Ca2 Mg1 Te3 (Cmcm, No. 63) by r²SCAN => mean interatomic distance between calcium and its 4 nearest neighbouring atoms 3.119 angstrom